Computed values

RPBE on rescaled r2SCAN geometries run on titanium nitride (TiN) [Fm-3m], one C atom captured by the Ti monovacancy (remark: not checked against measurements) finished: log10 of the vacancy-to-host-atom ratio at which half of the carbon is trapped at 100 °C = -14.5, log10 of the vacancy-to-host-atom ratio at which half of the carbon is trapped at 400 °C = -8.0, log10 of the vacancy-to-host-atom ratio at which half of the carbon is trapped at 800 °C = -4.9
PBEsol on rescaled r2SCAN geometries run on trimolybdenum silicide (Mo₃Si) [Pm-3n], one C atom captured by the Si monovacancy (remark: not checked against measurements) finished: log10 of the vacancy-to-host-atom ratio at which half of the carbon is trapped at 100 °C = -39.4, log10 of the vacancy-to-host-atom ratio at which half of the carbon is trapped at 400 °C = -22.5, log10 of the vacancy-to-host-atom ratio at which half of the carbon is trapped at 800 °C = -14.6
r2SCAN+rVV10 on rescaled r2SCAN geometries run on hafnium diboride (HfB₂) [P6/mmm], one C atom captured by the Hf monovacancy (remark: not checked against measurements) finished: log10 of the vacancy-to-host-atom ratio at which half of the carbon is trapped at 100 °C = -19.7, log10 of the vacancy-to-host-atom ratio at which half of the carbon is trapped at 400 °C = -11.6, log10 of the vacancy-to-host-atom ratio at which half of the carbon is trapped at 800 °C = -7.9